Calculated properties

Zn2Li4Te3Se in Fmm2
functional: hybrid DFT (HSE06)
V/N: 24 Å3/atom

Ni4P11 in Cm
functional: DFT (r2SCAN)
theoretical density: 4.16 g/cm^3
ΔE vs. competing phases: 99 meV/atom
cohesive energy per atom: 3.98 eV/atom
electronic density of states at the Fermi level N(EF): 0.36 per eV per atom